Formula; Space group; Case; Method; Remark; Result
an extra Co atom in amorphous GeO2; -; charge +2, mean over cells; r2SCAN; a learned potential made the glass; "Bader charge of cobalt (Co) at the beginning of the diffusion hop 1.40 e; net spin moment at the start of migration 3 μ_B; first-neighbor distance of Co at the starting point of the migration path 1.97 Å; distortion energy of the amorphous matrix in the initial state of migration 1.78 eV"
bare Co(0001); -; "surface Co atom (bonded to 9 Co, and to W of the adsorbate; 0.2 Å below the adsorbate-free surface's top heavy atom) beside reacted WCl6 (split into Cl4W (on Co) and 2 × Cl (on Co)), coverage 1.19 per nm²"; r2SCAN on r2SCAN+rVV10 geometries; other products may be lower; "Q_Bader of Co (ground state) -0.32 e; final-state partial charge on Co from Bader analysis, including the charge of the core hole -0.35 e; ground-state spin moment localized on Co 1.22 μ_B; on-site spin magnetic moment μs of Co (XPS final state, with core hole) 0.12 μ_B"
(2×2)-O/Ru(0001) (0.25 ML, hcp hollow); -; Co atom (bonded to N and 3 C, and to 3 Ru of the surface) of intact adsorbed Co(CO)3(NO), θ = 0.99 nm⁻²; r2SCAN on r2SCAN+rVV10 geometries; -; "Q_Bader of Co (ground state) 0.68 e; final-state partial charge on Co from Bader analysis, including the charge of the core hole 0.50 e; ΔN_Bader of the adsorbate (core-hole state minus ground state, overestimates charge transfer) 0.96"
hexagonal HfB2; P6/mmm; diffusion of interstitial cobalt; r2SCAN; -; "net Bader charge of the Co atom in the transition state -0.48 e; magnetic moment of Co at the transition state 0 μ_B; defect relaxation volume in the saddle-point configuration 17.2 Å3; shortest Co-B interatomic distance at the saddle point 1.94 Å; shortest Co-Hf interatomic distance at the saddle point 2.01 Å"